Computed values

1. Ruddlesden-Popper form of Ba4Zr3O10, film orientation: (001), biaxial strain: 0%, SG: I4/mmm, axes: ideal RP cell, a ≤ b, T: 0 K, single domain, constant strain: r2SCAN+rVV10 with PBEsol's Born charges and ε∞ (remark: not checked against measurements) lowest eigenvalue of ε(0) 27.5, second-largest eigenvalue of the total (electronic + ionic) dielectric tensor 44.7, largest eigenvalue of the static dielectric tensor 44.7
2. anatase TiO2 co-doped with 1 Er and 1 Ta on Ti sites per 16 formula units, lowest-energy configuration found, relaxed to zero stress, space group P1, parent anatase axes with a ≤ b, single domain at 0 K and constant strain: PBEsol (remark: the same calculation in r2SCAN+rVV10 missed its lab check; the cell is polar, so this may be a frozen ferroelectric's response) lowest eigenvalue of ε(0) 28.3, second-largest eigenvalue of the total (electronic + ionic) dielectric tensor 59.2, largest eigenvalue of the static dielectric tensor 71.7
3. perovskite KTaO3, (110) film at -2% biaxial strain, space group Cmmm, pseudocubic axes a ≤ b, single domain at 0 K and fixed strain: LDA (remark: the same calculation in r2SCAN+rVV10 missed its lab check; a very soft mode makes the permittivity uncertain normal to the film; functionals disagree on whether it's polar; the soft mode is very sensitive to the pseudopotentials) lowest eigenvalue of ε(0) 48.1, second-largest eigenvalue of the total (electronic + ionic) dielectric tensor 286, largest eigenvalue of the static dielectric tensor 1110
4. SrZrO3 (perovskite, 8 f.u.) with Bi-for-Sr substitution (×2) and Sr vacancy (×1), lowest-energy configuration found, zero stress, space group Pm, pseudocubic axes a ≤ b ≤ c, single-domain response at 0 K and constant strain: PBEsol (remark: the same calculation in r2SCAN+rVV10 missed its lab check; the cell is polar, so this may be a frozen ferroelectric's response) lowest eigenvalue of ε(0) 33.2, second-largest eigenvalue of the total (electronic + ionic) dielectric tensor 43.2, largest eigenvalue of the static dielectric tensor 50.8
5. perovskite-type BaZrO3 with 2 Nb on the Zr sublattice and 1 vacancy on the Ba sublattice per 8 formula units, minimum-energy arrangement found, unstressed, SG R-3m, axes of the pseudocubic cell labeled a ≤ b ≤ c, single domain, T = 0 K, fixed strain: LDA (remark: the same calculation in r2SCAN+rVV10 missed its lab check) lowest eigenvalue of ε(0) 66.4, second-largest eigenvalue of the total (electronic + ionic) dielectric tensor 66.4, largest eigenvalue of the static dielectric tensor 90.2
6. superlattice of alternating (110) layers of perovskite SrTiO3 and CaTiO3, 1 and 3 cation planes in turn, stress-free, space group Pcc2, pseudocubic axes a ≤ b, single domain at 0 K and fixed strain: LDA (remark: the same calculation in r2SCAN+rVV10 missed its lab check; the cell is polar, so this may be a frozen ferroelectric's response; omits the quantum motion that keeps real SrTiO3 non-polar) lowest eigenvalue of ε(0) 50.6, second-largest eigenvalue of the total (electronic + ionic) dielectric tensor 138, largest eigenvalue of the static dielectric tensor 144
7. perovskite CaTiO3 supercell of 8 formula units with 1 Ca replaced by Bi and another 1 by Na, lowest-energy configuration found, zero stress, space group Pm, pseudocubic axes a ≤ b ≤ c, single-domain response at 0 K and constant strain: LDA (remark: the same calculation in r2SCAN+rVV10 missed its lab check; the perovskite cell's tilts and polarity may come from its cation order; the cell is polar, so this may be a frozen ferroelectric's response; r2SCAN+rVV10 overestimates undoped CaTiO3's permittivity) lowest eigenvalue of ε(0) 114, second-largest eigenvalue of the total (electronic + ionic) dielectric tensor 171, largest eigenvalue of the static dielectric tensor 203
8. perovskite SrZrO3 with 6 Zr replaced by Hf in a supercell of 8 formula units, monodomain at 0 K and constant strain, one unstressed quasi-random configuration, SG P21/m, pseudocubic lattice parameters a ≤ b ≤ c: PBEsol (remark: the same calculation in r2SCAN+rVV10 missed its lab check) lowest eigenvalue of ε(0) 29.0, second-largest eigenvalue of the total (electronic + ionic) dielectric tensor 32.5, largest eigenvalue of the static dielectric tensor 33.3
9. perovskite CaTiO3 supercell of 8 formula units with 1 Ti replaced by In and another 1 by Ta, stress-free P1 cell, most stable ordering found, pseudocubic frame with a ≤ b ≤ c, single-domain state at 0 K, strain held fixed: LDA (remark: the same calculation in r2SCAN+rVV10 missed its lab check; the cell is polar, so this may be a frozen ferroelectric's response; r2SCAN+rVV10 overestimates undoped CaTiO3's permittivity) lowest eigenvalue of ε(0) 84.8, second-largest eigenvalue of the total (electronic + ionic) dielectric tensor 136, largest eigenvalue of the static dielectric tensor 192